DFT results

With r2SCAN+rVV10, we obtain for a free-standing (110) film of 8 cation layers cut from monoclinic (P21/c) Hf0.5Zr0.5O2 (Hf and Zr in alternate planes, with 3 NH3 taken up on each face per 38 Å² cell) (remark: not checked against measurements; some molecules are loosely bound and turn easily; sensitive to the arrangement of H) an average Bader charge of O bonded to 3 cations at the surface with the higher vacuum level of -1.32 e, an average cation–OH bond length for OH coordinated to 1 cation on the higher-vacuum-level face of 2.06 Å and an avg. Bader charge of 1-fold cation-coordinated OH on the slab face with higher E_vac of -0.72 e.